Simulation summary

N12-SX gives a neutral missing sulfur atom (site 2 of 9) in a sheet of HfSn4S9Se (30 atoms per supercell) a calculated widest gap near the Fermi level of 0.999 eV and a calculated gap between filled and empty levels of 0.999 eV.
r2SCAN predicts that CsOsNO3 [Pnma, #62] has a calculated widest gap near the Fermi level of 3.335 eV and a calculated gap between filled and empty levels of 3.335 eV.
r2SCAN+D3(BJ) gives a neutral missing oxygen atom (next to 1 Ca, 1 Mg and 2 Sc) in CaMgSc4O8 [R3m, #160] (28 atoms per supercell) a calculated widest gap near the Fermi level of 2.944 eV and a calculated gap between filled and empty levels of 1.049 eV.
OFR2 predicts that Ba2Sr2Ge2AsSe7 [P1, #1] (intermediate pair configuration) has a calculated widest gap near the Fermi level of 0.783 eV and a calculated gap between filled and empty levels of 0.783 eV.